Simulation summary

Within r2SCAN, Zn2Ga5Al5 (C2/m) is found to have a nearest neighbours (Zn–Al) of 2.61 Å, a nearest neighbours (Ga–Al) of 2.67 Å and a nearest neighbours (Ga–Ga) of 2.73 Å.

Within r2SCAN, KLi6PtO6 (No. 166) is found to have a nearest neighbours (Li–O) of 1.92 Å, a nearest neighbours (Pt–O) of 2.02 Å and a nearest neighbours (K–Li) of 2.95 Å.

KY(SeO4)2 (No. 12) was studied in r2SCAN, where its nearest neighbours (Se–O) equals 1.61 Å, its nearest neighbours (Y–O) equals 2.22 Å and its nearest neighbours (K–O) equals 2.85 Å.

Li3SmTb2S6 (No. 12) was studied in r2SCAN, where its nearest neighbours (Li–S) equals 2.71 Å, its nearest neighbours (Tb–S) equals 2.75 Å and its nearest neighbours (Sm–S) equals 2.79 Å.

Within r²SCAN+rVV10, TmPaS4 (No. 10) is found to have a nearest neighbours (Pa–S) of 2.60 Å and a nearest neighbours (Tm–S) of 2.70 Å.

K4PbPu3O12 (No. 148) was studied in r²SCAN+U, where its nearest neighbours (Pu–O) equals 1.91 Å, its nearest neighbours (Pb–O) equals 2.42 Å and its nearest neighbours (K–O) equals 2.85 Å.

LaSc2Ga2 (I4/mmm) was studied in r2SCAN, where its nearest neighbours (Ga–Ga) equals 2.52 Å, its nearest neighbours (Sc–Ga) equals 2.86 Å and its nearest neighbours (La–Ga) equals 3.39 Å.

Within r2SCAN, IrAu2Zn5 (No. 139) is found to have a nearest neighbours (Ir–Zn) of 2.64 Å, a nearest neighbours (Zn–Zn) of 2.64 Å and a nearest neighbours (Au–Zn) of 2.74 Å.

Pd2Pt8Ge (No. 12) was studied in r2SCAN, where its nearest neighbours (Pt–Ge) equals 2.63 Å, its nearest neighbours (Pd–Pt) equals 2.71 Å and its nearest neighbours (Pt–Pt) equals 2.71 Å.

Within r2SCAN, Ag6AuSb (No. 2) is found to have a nearest neighbours (Ag–Ag) of 2.71 Å, a nearest neighbours (Ag–Au) of 2.87 Å and a nearest neighbours (Ag–Sb) of 2.93 Å.

Within r2SCAN, Ba2InZrO6 (No. 123) is found to have a nearest neighbours (Zr–O) of 2.07 Å, a nearest neighbours (In–O) of 2.11 Å and a nearest neighbours (Ba–O) of 2.94 Å.

Within r²SCAN+rVV10, CsZnAlAs2 (No. 67) is found to have a nearest neighbours (Zn–As) of 2.31 Å, a nearest neighbours (Al–As) of 2.51 Å and a nearest neighbours (Cs–As) of 3.69 Å.

Within r2SCAN, Ca3RhPd2 (No. 65) is found to have a nearest neighbours (Ca–Rh) of 2.96 Å and a nearest neighbours (Ca–Pd) of 2.99 Å.

Within r²SCAN+U, Mg2ZnMnO4 (No. 121) is found to have a nearest neighbours (Mg–O) of 1.97 Å, a nearest neighbours (Zn–O) of 1.98 Å and a nearest neighbours (Mn–O) of 2.06 Å.

Within r2SCAN, Sr4Pt2Ag (Cm) is found to have a nearest neighbours (Pt–Ag) of 2.90 Å, a nearest neighbours (Pt–Pt) of 2.95 Å, a nearest neighbours (Sr–Pt) of 3.03 Å and a nearest neighbours (Sr–Ag) of 3.20 Å.

In4SbTe3 (No. 139) was studied in r²SCAN+rVV10, where its nearest neighbours (In–Sb) equals 3.02 Å and its nearest neighbours (In–Te) equals 3.07 Å.